SnF3 in P21/m; r2SCAN+rVV10; calculated least direct gap: 3.93 eV
SrTi3O4 in Cmcm; r2SCAN+U; calculated least direct gap: 0.10 eV
Cu2Mo2S5 in P21; r2SCAN+rVV10; calculated least direct gap: 0.99 eV
CsRb2Ag3Bi2 in R-3m; hybrid DFT (HSE06); calculated least direct gap: 1.77 eV; calculated band gap with spin-orbit coupling: 1.34 eV